First-principles data

HSE06 ΔSCF on r2SCAN geometries predicts that an O atom (of a hydroxyl; neighbours Zn at 1.94 Å (which has 4 O), In at 2.09 Å (5 O); H at 0.972 Å; 0.97 Å from the defect) at interstitial H (charge +1; as a hydroxyl; nearest metals In at 2.6 Å, Ga at 2.7 Å, Zn at 2.7 Å, Zn at 2.8 Å and Ga at 3.0 Å) in amorphous form of InGaZnO4 (remark: a learned potential made the glass; without the cell's charged background, about 0.2 eV higher per unit of positive charge) has an E_B(O 1s) − ⟨E_B(O 1s, defect-free film)⟩ of 1.08 eV. r2SCAN ΔSCF on r2SCAN+rVV10 geometries predicts that an O atom (in C2H6HfO2; bonded to C and Hf; accepting an H bond from O; one of 2 alike) of the adsorbed product of the step O-H* + O-Hf(OMe)3* → (O)2Hf(OMe)2* + MeOH (earlier: Hf(OMe)4 monomer binds at O-H and loses OMe as MeOH) on amorphous SiO2 bearing 4.1 OH groups per square nanometer (coverage = 0.69/nm2) (remark: not checked against measurements; one small patch, and a learned potential made the glass; the surface is metastable, as it has a lower form; the product may have lower forms) has an O 1s binding energy shift relative to O bonded to C and Hf in gas-phase Hf(OMe)4 of 0.59 eV, an initial-state part of the O 1s shift (relative to O bonded to C and Hf in gaseous Hf(OMe)4) of 1.17 eV and a final-state (screening) part of the O 1s shift (relative to O bonded to C and Hf in gaseous Hf(OMe)4) of -0.58 eV. PBEsol ΔSCF on HSE06 geometries predicts that an O atom (bonded to 2 Ge at 1.83 to 1.84 Å and 1 Hf at 2.17 Å; 0.4 Å into the Ge from the interface) in a stack of HfO2 on Ge(001) (remark: atoms' shifts narrowly missed their lab check; one small model of the interface; includes this model's interface dipole) has an O 1s binding energy shift relative to the average inside the amorphous HfO2 of 1.00 eV, an initial-state contribution to the O 1s core-level shift relative to the mean line inside the amorphous HfO2 of 1.35 eV and a final-state (relaxation) component of the O 1s chemical shift referenced to the mean peak position inside the amorphous HfO2 of -0.35 eV.